Calculated properties

Crystal; Case; Functional; Shortest bond length Ru-Ru [Å]; Longest bond length Ru-Ru [Å]; Bond length Ru-Cl (to the adsorbate) [Å]
Ru(0001), with a quarter layer of O in hcp hollows (2×2); "surface Ru atom (bonded to 9 Ru, and to Cl of the adsorbate; 1.2 Å below the adsorbate-free surface's top heavy atom; one of 2 alike) beside intact adsorbed HfCl4, coverage 0.99 per nm²"; r²SCAN+rVV10; 2.59; 2.73; 2.49